crystal & symmetry & system & functional & remark & result \\
\hline
ZnSiN2 & P3m1, #156 & - & optB88-vdW & without LO-TO splitting & highest optical phonon frequency at Γ 992 cm-1 \\
CsK3Ag4O4 & Imm2 & - & MACE-MPA-0 (machine-learned potential) & - & G_Hill 9.69 GPa; Young's modulus (Voigt–Reuss–Hill average) 25.72 GPa; largest normal-mode wavenumber at the simulation cell's Brillouin-zone center 481.6 cm-1; excess enthalpy over a mechanical mixture of I4/mmm CsAgO and I4/mmm KAgO 15.36 meV/atom \\
InGa2AlO6 & Cm, #8 & neutral V_O (next to 2 Ga and 1 In), 30-atom supercell, referenced to the pure elements & vdW-DF & doubtful: it includes the strain energy of another functional's geometry & defect formation enthalpy ΔHf 2.5 eV \\
Mg2NCl & R-3m, #166 & neutral Mg_i, 28-atom supercell, referenced to the pure elements & SevenNet-0 (machine-learned potential) & - & defect formation enthalpy ΔHf 2.8 eV \\